First-principles data

formula	space group	case	theory	calculated direct gap Eg,dir [eV]
LaYNb2O8	C2	-1.5% uniaxial strain along [010]	HSEsol	5.277